Compound, Theory, Remark, Excess energy of the Zr_Rh–V_Rh defect complex over the most favorable Zr state there [eV]
Zr diffusion along the Σ5 (310)[001] symmetric tilt grain boundary in fcc Rh, r2SCAN, this method missed its lab check; may depend on the cell's width, 1.23